With r2SCAN+rVV10, we obtain for Sr7Ge2Te3 (space group C2/m) a shear modulus of 17 GPa and a Young's modulus (Y) of 43 GPa. Calculations on Be$_4$TeSe$_3$ (space group R3m) with r2SCAN+rVV10 yield a shear modulus of 52 GPa and a Young's modulus (Y) of 127 GPa. With GGA-PBEsol, we obtain for KAg3GaTa3O12 (space group P21/m) a shear modulus of 86 GPa and a Young's modulus (Y) of 224 GPa. Calculations on Ca$_{15}$Mg$_6$Sb$_4$As$_2$S$_{12}$ (space group C2/m) with r2SCAN+rVV10 yield a shear modulus of 37 GPa and a Young's modulus (Y) of 90 GPa. With r2SCAN meta-GGA, we obtain for K$_2$CeO$_3$ (space group C2/m) a shear modulus of 32 GPa and a Young's modulus (Y) of 84 GPa. With GGA-PBEsol, we obtain for Zr$_8$B$_5$AsN$_4$ (space group P6$_3$/mmc) a shear modulus of 149 GPa and a Young's modulus (Y) of 366 GPa. Calculations on Cs$_{10}$Ge$_4$Te$_3$ (space group R3m) with r2SCAN+rVV10 yield a shear modulus of 5 GPa and a Young's modulus (Y) of 13 GPa. With r2SCAN meta-GGA, we obtain for La$_6$Rh$_5$ (space group Pnnm) a shear modulus of 22 GPa and a Young's modulus (Y) of 59 GPa. With r2SCAN+U+rVV10, we obtain for CaMg$_5$Ni$_2$O$_8$ (space group I4/mmm) a shear modulus of 120 GPa and a Young's modulus (Y) of 290 GPa. With r2SCAN meta-GGA, we obtain for Zr$_3$Ga$_2$ (space group P4/mbm) a shear modulus of 72 GPa and a Young's modulus (Y) of 179 GPa. Calculations on anti-CdI2-type W$_2$C with r2SCAN meta-GGA yield a shear modulus of 163 GPa and a Young's modulus (Y) of 421 GPa. Experiment gives W2C (phase not stated) a Young's modulus of 420 GPa (293 K). With r2SCAN meta-GGA, we obtain for C15 ThMg$_2$ a shear modulus of 21 GPa and a Young's modulus (Y) of 55 GPa.